monoclinic Zr2STe3 (Pm, No. 6) was studied in r2SCAN+rVV10, where its density equals 5.600 g/cm³, its mean distance to the nearest neighbour equals 2.734 Å, its lattice constant a equals 6.691 Å, its lattice constant b equals 3.911 Å, its lattice constant c equals 6.769 Å and its β of the conventional cell equals 90.86 °.